Computed values

| Formula | Functional | Remark | Result |
|---|---|---|---|
| HfS$_3$(001) grown on SiO$_2$(001) [P4$_1$2$_1$2], coincidence cell 2 | r2SCAN+rVV10 | - | work of separation 0.560 J/m2; smallest cross-interface atomic separation 1.95 Å; interface dipole potential step ΔV -2.31 eV |
| interface between RuAl(110) and matlockite-structured LaOBr(001) | r2SCAN+rVV10 | this method failed a lab check: a work of adhesion's change between two substrates | work of separation 0.490 J/m2; W$_{adh}$ (upper limit 2 × metal surface energy) 0.493 J/m2; wetting angle θ 145 deg |